1. Si: silicon with 2 B and 1 N added, and 2 Si removed, in charge state −1, structure 1de0ff: PBEsol E − E_start -0.48 eV